First-principles data

Crystal	Space group	Method	Density of states within about 0.4 eV of the Fermi level [states/eV per atom]
Ti3Pd5	P4/mmm, #123	r2SCAN meta-GGA	0.699